compound, space group, system, method, remark, result
HgZn2In4Se9, #1, (10-1) face, r²SCAN+rVV10, -, surface energy 0.51 J/m²
Ca9SiSb2N2, P-3m1, start: r²SCAN, G₀W₀@r²SCAN, -, least direct gap by G0W0 from r2SCAN 1.32 eV; excess of the least direct gap over the band gap by G0W0 from r2SCAN 0.43 eV
MgHf3Mo, P4/nmm, -, DFT (r2SCAN), -, net magnetic moment 0.05 μB per atom
SrV4O10, #2, -, r²SCAN+U, the magnetic order is undecided, largest atomic moment 0.66 μB; magnetisation 0.12 T; lead of parallel spins over the best other order 0.0 meV per magnetic atom